Simulation summary

Compound  Symmetry  Case  Functional  Result
Ca4Bi2Se  I-42d  -  HSE06  theoretical least direct gap 1.39 eV
BaMo3P3  P63/m  (11-20) surface  GGA-PBE  surface energy 0.3 J/m²